Compound	Space group	Case	Functional	Density of states within about 0.2 eV of the Fermi level [states/eV per atom]
WNi	P4/mmm	(110) surface, 5.6 Å film	DFT-PBEsol	1.064